crystal & case & method & remark & harmonic vibrational wavenumber [1/cm] \\
\hline
wurtzite AlN & boron-silicon pair ($\mathrm{B_{Al}}$–$\mathrm{Si_{Al}}$), charge 0, C1 symmetry, local vibrational mode: the 2nd highest of 3, mostly of atoms other than the defect's B and Si, in a phonon gap & HSE06 at r2SCAN's lattice & its lab check passed, but had no case like this & 604 \\